{"compound": "Zr₂₁Lu₆C₂₆", "space_group": "I4mm", "system": "H interstitial defect", "method": "r²SCAN", "binding energy of a single interstitial H atom [eV]": 1.46, "lattice volume expansion due to a single hydrogen interstitial [Å³]": -0.7, "change in total magnetic moment of the cell on adding one H atom [μ_B]": -0.85}
{"compound": "Ta₂ZrC₃", "space_group": "P3̄m1", "system": "H interstitial defect", "method": "r²SCAN", "binding energy of a single interstitial H atom [eV]": -1.55, "lattice volume expansion due to a single hydrogen interstitial [Å³]": 2.7, "change in total magnetic moment of the cell on adding one H atom [μ_B]": 0.00}
{"compound": "AlAu", "space_group": "Pnma", "system": "H interstitial defect", "method": "r²SCAN", "remark": "in a cell of 16 atoms", "binding energy of a single interstitial H atom [eV]": -1.12, "lattice volume expansion due to a single hydrogen interstitial [Å³]": 6.3}
{"compound": "Co₁₀GeB₃", "space_group": "Fm3̄m", "system": "H interstitial defect", "method": "r²SCAN", "binding energy of a single interstitial H atom [eV]": -0.16, "lattice volume expansion due to a single hydrogen interstitial [Å³]": 1.6, "change in total magnetic moment of the cell on adding one H atom [μ_B]": -1.04, "net magnetic moment reduction caused by one added H atom [μ_B]": 1.04}
{"compound": "NiY₂Si", "space_group": "Amm2", "system": "H interstitial defect", "method": "r²SCAN", "remark": "in a cell of 8 atoms", "binding energy of a single interstitial H atom [eV]": 0.90, "lattice volume expansion due to a single hydrogen interstitial [Å³]": 2.7}
{"compound": "AlZnBO₄", "space_group": "Pnma", "system": "H interstitial defect", "method": "r²SCAN", "binding energy of a single interstitial H atom [eV]": -3.08, "lattice volume expansion due to a single hydrogen interstitial [Å³]": 5.0, "change in total magnetic moment of the cell on adding one H atom [μ_B]": 1}
{"compound": "CaGa2Si2", "space_group": "P-3m1", "system": "interstitial H", "method": "r²SCAN", "remark": "in a cell of 15 atoms", "binding energy of a single interstitial H atom [eV]": -0.24, "lattice volume expansion due to a single hydrogen interstitial [Å³]": 4.1}
{"compound": "Zr₆Sc₃C₈", "space_group": "P3̄1m", "system": "H interstitial defect", "method": "r²SCAN", "binding energy of a single interstitial H atom [eV]": 1.26, "lattice volume expansion due to a single hydrogen interstitial [Å³]": -1.3, "change in total magnetic moment of the cell on adding one H atom [μ_B]": -0.96}
{"compound": "Pt₃Pd₄Ni₂", "space_group": "I4/mmm", "system": "H interstitial defect", "method": "r²SCAN", "binding energy of a single interstitial H atom [eV]": 0.08, "lattice volume expansion due to a single hydrogen interstitial [Å³]": 3.7, "change in total magnetic moment of the cell on adding one H atom [μ_B]": -1.2, "net magnetic moment reduction caused by one added H atom [μ_B]": 1.20}
{"compound": "Ir₃Ge₂", "space_group": "Cmcm", "system": "H interstitial defect", "method": "r²SCAN", "binding energy of a single interstitial H atom [eV]": -0.53, "lattice volume expansion due to a single hydrogen interstitial [Å³]": 3.4, "change in total magnetic moment of the cell on adding one H atom [μ_B]": 0.00}
{"compound": "TiZr₂N", "space_group": "Immm", "system": "H interstitial defect", "method": "r²SCAN", "binding energy of a single interstitial H atom [eV]": 0.76, "lattice volume expansion due to a single hydrogen interstitial [Å³]": 0.6, "change in total magnetic moment of the cell on adding one H atom [μ_B]": 0.00}
{"compound": "ZnIrOsV", "space_group": "P4/nmm", "system": "H interstitial defect", "method": "r²SCAN", "binding energy of a single interstitial H atom [eV]": -1.11, "lattice volume expansion due to a single hydrogen interstitial [Å³]": 3.9, "change in total magnetic moment of the cell on adding one H atom [μ_B]": 0.00}
{"compound": "δ-HfN", "system": "H interstitial defect", "method": "r²SCAN", "binding energy of a single interstitial H atom [eV]": -1.46, "lattice volume expansion due to a single hydrogen interstitial [Å³]": 3.2, "change in total magnetic moment of the cell on adding one H atom [μ_B]": 0.00}
{"compound": "MAX-phase SnHf₂N", "system": "H interstitial defect", "method": "r²SCAN", "binding energy of a single interstitial H atom [eV]": -0.42, "lattice volume expansion due to a single hydrogen interstitial [Å³]": 2.6, "change in total magnetic moment of the cell on adding one H atom [μ_B]": 0.00}
{"compound": "MnCo6B3", "space_group": "P63mc", "system": "interstitial H", "method": "r²SCAN", "binding energy of a single interstitial H atom [eV]": -0.33, "lattice volume expansion due to a single hydrogen interstitial [Å³]": 1.7, "change in total magnetic moment of the cell on adding one H atom [μ_B]": -0.11, "net magnetic moment reduction caused by one added H atom [μ_B]": 0.11}
{"compound": "Ta₂Sc₆C₇", "space_group": "Fm3̄m", "system": "H interstitial defect", "method": "r²SCAN", "binding energy of a single interstitial H atom [eV]": 1.54, "lattice volume expansion due to a single hydrogen interstitial [Å³]": -0.7, "change in total magnetic moment of the cell on adding one H atom [μ_B]": -1.05}
{"compound": "Cu₂ZrSi₂", "space_group": "I4/mmm", "system": "H interstitial defect", "method": "r²SCAN", "binding energy of a single interstitial H atom [eV]": -1.57, "lattice volume expansion due to a single hydrogen interstitial [Å³]": 4.4, "change in total magnetic moment of the cell on adding one H atom [μ_B]": 0.00}
{"compound": "SiO₂", "space_group": "Ibam", "system": "H interstitial defect", "method": "r²SCAN", "binding energy of a single interstitial H atom [eV]": -2.46, "lattice volume expansion due to a single hydrogen interstitial [Å³]": 3.4, "change in total magnetic moment of the cell on adding one H atom [μ_B]": 1}
{"compound": "Co₂Fe₈Ge", "space_group": "C2/m", "system": "H interstitial defect", "method": "r²SCAN", "binding energy of a single interstitial H atom [eV]": -0.34, "lattice volume expansion due to a single hydrogen interstitial [Å³]": 3.1, "change in total magnetic moment of the cell on adding one H atom [μ_B]": 0.13, "net magnetic moment reduction caused by one added H atom [μ_B]": -0.13}
{"compound": "CaMgNi4", "space_group": "F-43m", "system": "interstitial H", "method": "r²SCAN", "binding energy of a single interstitial H atom [eV]": 0.31, "lattice volume expansion due to a single hydrogen interstitial [Å³]": 5.3, "change in total magnetic moment of the cell on adding one H atom [μ_B]": -0.65}
{"compound": "ordered TiGe₁.₅Si₀.₅", "space_group": "Pmma", "system": "H interstitial defect", "method": "r²SCAN", "remark": "in a cell of 24 atoms", "binding energy of a single interstitial H atom [eV]": -1.05, "lattice volume expansion due to a single hydrogen interstitial [Å³]": 5.7}
{"compound": "Zr₁₈K₈N₂₇", "space_group": "P3̄m1", "system": "H interstitial defect", "method": "r²SCAN", "binding energy of a single interstitial H atom [eV]": 1.62, "lattice volume expansion due to a single hydrogen interstitial [Å³]": 0.1, "change in total magnetic moment of the cell on adding one H atom [μ_B]": 0.00}
{"compound": "BeAl2SiO6", "space_group": "Pnma", "system": "interstitial H", "method": "r²SCAN", "binding energy of a single interstitial H atom [eV]": -3.92, "lattice volume expansion due to a single hydrogen interstitial [Å³]": 3.0, "change in total magnetic moment of the cell on adding one H atom [μ_B]": 1}
{"compound": "Rh₂Ru₉CrLa₃As₃₆", "space_group": "P3̄", "system": "H interstitial defect", "method": "r²SCAN", "binding energy of a single interstitial H atom [eV]": -0.50, "lattice volume expansion due to a single hydrogen interstitial [Å³]": 1.3, "change in total magnetic moment of the cell on adding one H atom [μ_B]": -0.91}